Simulation summary

| Formula | Case | Method | Remark | Result |
|---|---|---|---|---|
| wurtzite ZnO doped with 50% Mg on the cation sites | (0001) film at -3% biaxial strain, one quasi-random Zn24Mg24O48 cell | r²SCAN+rVV10 | the same calculation in HSE06 missed its lab check | calculated energy gap (counting any defect levels) 2.42 eV |
| amorphous In-Ga-Zn oxide (In:Ga:Zn = 1:2:1) | O atom (bonded to 2 Ga and 1 Zn; 2.83 Å from the defect) at an O vacancy (charge +2; the missing O was bonded to 3 Ga; nearest metals Ga at 2.0 Å, Ga at 2.1 Å, Ga at 2.2 Å, Zn at 2.7 Å and Zn at 3.1 Å) | LAK on r²SCAN geometries | such values missed their lab check; a learned potential made the glass | electric quadrupole coupling constant C_Q of the O-17 nucleus 4.04 MHz |
| α-cristobalite SiO2(101) with 4.9 single silanols per nm² | band of the symmetric C-H stretch of CH3 bonded to C (one mode per cell) at the reacting site after the step O-H* + Ru(EtCp)(dmpd) → O-Ru(EtCp)* + Hdmpd (dmpd = 2,4-dimethylpentadienyl), 1.6 nm² cell | rev-vdW-DF2 | not checked against measurements; the product may have lower forms | surface-normal component of the infrared intensity per cell 1.1 km/mol |
| 4H-SiC(0001), with one H on each top Si atom, after adsorbing 2.0 O per nm² | removal of one surface atom as Si(g), 0.98 nm² cell | RPBE//r²SCAN+rVV10 | not checked against measurements; a rebuilt layer, which a real surface needn't reach; an upper bound; on the hexagonally stacked one of this polytype's two terraces | removal energy at the easiest site found, with any ligands taken from the surface 10.77 eV |